rev-vdW-DF2 predicts that adsorbed Cr atom (Cr_ad) on free-standing monolayer 1T-PtSe₂ has a most stable charge with Fermi level in mid gap of 0.00 e.
dielectric-dependent range-separated hybrid r²SCAN gives substitutional phosphorus on the sulfur sublattice of an unsupported 2H-WS₂ monolayer at 2% tensile biaxial strain (remark: a charge is only barely stable) a most stable charge with Fermi level in mid gap of -1 e, a highest stable charge of 1 e and a lowest stable charge of -1 e.